Relaxed structures from a DFT study of a free-standing 1.88 nm thick (112) film of Al3Hf (I4/mmm); D022 structure, 8 atomic layers

They can include metastable forms, forms that only their symmetry keeps from distorting, and reference structures, such as a clean host or a free molecule. Many lattices were held, and may come from another functional.

A film (24 Al and 8 Hf atoms), relaxed in PBEsol:
32
Lattice="5.2207 0 0 0 5.5423 0 0 0 31.4" pbc="T T F"
Al 5.12 0 7.409
Al 2.756 1.445 7.522
Al 2.756 4.097 7.522
Hf 0.163 2.771 7.567
Hf 1.6 0 9.752
Al 4.236 1.403 9.85
Al 1.646 2.771 9.874
Al 4.236 4.14 9.85
Al 3.07 0 12.161
Al 0.487 1.385 12.182
Hf 3.097 2.771 12.207
Al 0.487 4.158 12.182
Hf 4.553 0 14.507
Al 1.947 1.386 14.533
Al 4.563 2.771 14.541
Al 1.947 4.156 14.533
Al 0.802 0 16.859
Al 3.418 1.385 16.867
Hf 0.812 2.771 16.893
Al 3.418 4.158 16.867
Hf 2.268 0 19.193
Al 4.879 1.387 19.218
Al 2.295 2.771 19.239
Al 4.879 4.156 19.218
Al 3.719 0 21.526
Al 1.13 1.369 21.55
Al 1.13 4.174 21.55
Hf 3.766 2.771 21.648
Hf 5.202 0 23.833
Al 2.61 1.326 23.878
Al 2.61 4.216 23.878
Al 0.245 2.771 23.991

A film (24 Al and 8 Hf atoms), relaxed in r2SCAN:
32
Lattice="5.2207 0 0 0 5.5423 0 0 0 31.4" pbc="T T F"
Al 5.084 0 7.407
Al 2.762 1.452 7.522
Al 2.762 4.091 7.522
Hf 0.166 2.771 7.555
Hf 1.591 0 9.734
Al 4.228 1.404 9.85
Al 1.643 2.771 9.874
Al 4.228 4.139 9.85
Al 3.065 0 12.154
Al 0.483 1.384 12.178
Hf 3.095 2.771 12.206
Al 0.483 4.158 12.178
Hf 4.552 0 14.506
Al 1.945 1.387 14.532
Al 4.563 2.771 14.542
Al 1.945 4.155 14.532
Al 0.803 0 16.858
Al 3.421 1.384 16.868
Hf 0.813 2.771 16.894
Al 3.421 4.158 16.868
Hf 2.27 0 19.194
Al 4.883 1.387 19.222
Al 2.3 2.771 19.246
Al 4.883 4.155 19.222
Al 3.723 0 21.526
Al 1.137 1.367 21.55
Al 1.137 4.175 21.55
Hf 3.774 2.771 21.666
Hf 5.2 0 23.845
Al 2.603 1.32 23.878
Al 2.603 4.223 23.878
Al 0.281 2.771 23.993
